{"compound": "orthorhombic PbZrO3 (lead zirconate)", "space_group": "Pbam", "system": "Ru replacing Zr (Ru_{Zr})", "method": "HSE06", "remark": "a further charge may be stable", "lowest stable charge state [e]": -4}
{"compound": "reaction of the OH⁻ anion with Zn(OH)(H2O)2–SH (model compound for ZnS) that cleaves the Zn–S linkage in water", "system": "hydrolytic pathway, 1 M etchant, 3 added explicit waters", "method": "ωB97M-V/SMD//B3LYP-D4", "remark": "this method missed its lab check; the change with temperature is unreliable; the metal has fewer neighbors than in many solids, so may react far more easily than its film; the metal may hold too few waters; ωB97M-V's barriers on metals are below measured ones", "Gibbs free energy barrier at 80 °C (largest rise from the reactants or any preceding minimum) [kJ mol⁻¹]": 59.4, "log10 of the pseudo-first-order Eyring rate constant per bond in s⁻¹ at 80 °C and 1 mol/L etchant": 4.1}
{"compound": "amorphous In-Ga-Zn-O (In:Ga:Zn = 1:3:6)", "system": "Zn atom (with a share of the trapped electrons; neighbours O at 1.96, 2.07 and 2.26 Å; nearest metal Zn at 2.45 Å; 1.64 Å from the defect) at an O vacancy (charge 0; the missing O was bonded to 4 Zn; nearest metals Zn at 1.6 Å, Zn at 1.8 Å, Zn at 1.8 Å, Zn at 2.9 Å and Zn at 3.1 Å)", "method": "HSE06 on r2SCAN geometries", "remark": "such values missed their lab check; a learned potential made the glass", "⁶⁷Zn quadrupole coupling constant (C_Q) [MHz]": 22.3, "quadrupolar asymmetry parameter η_Q": 0.83}
{"compound": "the reaction N2H4* → NH2NH* + H* on Ru(0001) precovered with 5.9 C2H5 per nm²", "system": "1.02 nm² cell", "method": "optB88-vdW//rev-vdW-DF2", "remark": "the same calculation in rev-vdW-DF2 missed its lab check on clean surfaces' barriers", "energy barrier for the surface reaction from the adsorbed initial state [eV]": 0.63, "activation barrier for the back reaction starting from separately adsorbed products [eV]": 1.51, "change in apparent activation energy relative to the clean surface, both measured from the gas phase [eV]": 0.89}